Calculations on dissolved Co in Au in Fm-3m with r²SCAN (remark: this method missed its lab check on differences between solutes) yield an equilibrium activation energy of diffusion by vacancies, from its most stable site of 1.02 eV.